{"compound": "NbCo2As3", "space_group": "Pnma, No. 62", "method": "r²SCAN+rVV10", "mean atomic volume [Å³/atom]": 15}
{"compound": "Nb4Fe5Ge3", "space_group": "Amm2", "method": "r2SCAN", "mean atomic volume [Å³/atom]": 14}